crystal; case; method; remark; result
isolated neutral Ni–Os atom pair; unrestricted formalism, lowest electronic state obtained; scalar-relativistic r2SCAN; -; "N↑ − N↓ at 0.9 Å separation 2; N↑ − N↓ at 1 Å separation 2; N↑ − N↓ at 1.1 Å separation 2; N↑ − N↓ at 1.2 Å separation 2; N↑ − N↓ at 1.3 Å separation 2; N↑ − N↓ at 1.4 Å separation 2"
an isolated pair of neutral Ar and Zr atoms; lowest electronic state found, spin-unrestricted; scalar-relativistic r2SCAN; spin-contaminated, so the true ground state's may differ; "N↑ − N↓ at 1.8 Å separation 2; N↑ − N↓ at 2 Å separation 2"
isolated neutral He–Zr atom pair; unrestricted formalism, lowest electronic state obtained; scalar-relativistic LDA; unlike r2SCAN's; "N↑ − N↓ at 0.1 Å separation 4; N↑ − N↓ at 0.2 Å separation 4; N↑ − N↓ at 0.25 Å separation 4; N↑ − N↓ at 0.6 Å separation 2; N↑ − N↓ at 1.1 Å separation 2; N↑ − N↓ at 1.2 Å separation 2"
isolated neutral Ru–Sn atom pair; unrestricted formalism, lowest electronic state obtained; scalar-relativistic r2SCAN; -; "N↑ − N↓ at 0.9 Å separation 0.00; N↑ − N↓ at 1 Å separation 2; N↑ − N↓ at 1.1 Å separation 2; N↑ − N↓ at 1.2 Å separation 2; N↑ − N↓ at 1.3 Å separation 0.00; N↑ − N↓ at 1.4 Å separation 0.00"
isolated neutral H–Y atom pair; unrestricted formalism, lowest electronic state obtained; scalar-relativistic CCSD(T); unlike r2SCAN's; "N↑ − N↓ at 0.05 Å separation 2; N↑ − N↓ at 0.07 Å separation 2; N↑ − N↓ at 0.1 Å separation 2; N↑ − N↓ at 0.125 Å separation 2; N↑ − N↓ at 0.15 Å separation 2; N↑ − N↓ at 0.2 Å separation 2"
isolated neutral Kr–Mo atom pair; unrestricted formalism, lowest electronic state obtained; scalar-relativistic r2SCAN; -; "N↑ − N↓ at 1.3 Å separation 2; N↑ − N↓ at 1.4 Å separation 4; N↑ − N↓ at 1.5 Å separation 4; N↑ − N↓ at 1.6 Å separation 4; N↑ − N↓ at 1.8 Å separation 4; N↑ − N↓ at 2 Å separation 4"
isolated neutral Li–Mn atom pair; unrestricted formalism, lowest electronic state obtained; scalar-relativistic Hartree-Fock; unlike r2SCAN's; "N↑ − N↓ at 1.1 Å separation 4; N↑ − N↓ at 1.2 Å separation 4; N↑ − N↓ at 2.2 Å separation 6; N↑ − N↓ at 2.4 Å separation 6"
isolated neutral Sr–Os atom pair; unrestricted formalism, lowest electronic state obtained; scalar-relativistic MP2; unlike r2SCAN's; N↑ − N↓ at 1.8 Å separation 0.00